DFT results

PBEsol on HSE06 bands with spin–orbit coupling predicts that AlBP2 in P3m1 (uniaxially strained by -2% along [11-20]) (remark: doubtful) has an electron mobility μ_e at room temperature averaged over directions normal to the stress axis of 908.6 cm²/(V s).